formula  space group  case  method  V/N [Å³/atom]
Ca2AuSb  Fm-3m, cubic  -  PBEsol  25.3
GeSi10C  P3m1, trigonal  biaxially strained by -0.75% in the (11-20) plane  r2SCAN+rVV10  18.5
Ni2Pt  P-3m1, trigonal  -  PBEsol  12.3
Au4Se4Br3Cl  P1, triclinic  -  PET-MAD-S 1.6 (machine-learned potential)  29.1